[r²SCAN+rVV10] isolated slab with 6 metal-atom layers built from bulk P21/c Hf0.5Zr0.5O2 in the (001) orientation, Hf and Zr in alternate planes, 2×1 cell, bare, doped with 1 Si for Hf per 53 Å² cell, dopants in the second cation layer at the face with the lower vacuum level before doping (remark: not checked against measurements; the k-mesh can miss a band edge): ionisation energy (face with the higher vacuum level before doping) = 7.77 eV, ionisation energy (face with the lower vacuum level before doping) = 7.37 eV, electron affinity (face with the higher vacuum level before doping) = 3.64 eV, electron affinity (face with the lower vacuum level before doping) = 3.23 eV, calculated band gap (counting any surface states) = 4.14 eV
[r²SCAN+rVV10//rev-vdW-DF2] the reaction CH2CH(CH2)N* → CH2CHCH2* + N* on Al-terminated NiAl(100) (remark: not checked against measurements): reaction energy (each species adsorbed separately) = -0.32 eV